Calculated properties

| compound | case | functional | remark | shift of the top interface's electron barrier from the stoichiometric interface's [eV] |
|---|---|---|---|---|
| a shorted capacitor of polar (Pca21) Hf0.5Zr0.5O2 (001) between Ti-ended TiN(111) electrodes | 8 cation planes thick, ordered alloy, rock-salt TiN strained to fit the film, abrupt single-domain model, polarization counted from cubic fluorite, with 1/2 F added for each outermost cation at its top interface, polarized away from the top interface | r2SCAN+rVV10 | not checked against measurements; the reference film became distorted at an interface | -0.30 |
| a shorted capacitor of tetragonal (P4mm) PbTiO3 (001) between Pt(001) electrodes | 17 cation planes thick, ending in TiO2, fcc Pt strained to fit the film, abrupt single-domain model, with Nb in place of all the outermost cations at its top interface, polarized away from the top interface | r2SCAN+rVV10 | not checked against measurements | -0.43 |
| ferroelectric Pca2_1 Hf<sub>0.5</sub>Zr<sub>0.5</sub>O<sub>2</sub>(111) film sandwiched between Ru(0001) electrodes under short-circuit conditions | 6 cation planes thick, ordered alloy, hcp Ru strained to fit the film, abrupt single-domain model, polarization counted from cubic fluorite, with 1/4 O added for each outermost cation at its top interface, polarized toward the top interface | LDA on r2SCAN+rVV10 geometries | not checked against measurements | -0.05 |
| ferroelectric Pca2_1 Hf<sub>0.5</sub>Zr<sub>0.5</sub>O<sub>2</sub>(001) film sandwiched between W(110) electrodes under short-circuit conditions | 8 cation planes thick, ordered alloy, bcc W strained to fit the film, abrupt single-domain model, polarization counted from cubic fluorite, with 1/2 O removed and 1/2 F added for each outermost cation at its top interface, polarized toward the top interface | TASK on r2SCAN+rVV10 geometries | not checked against measurements | -0.13 |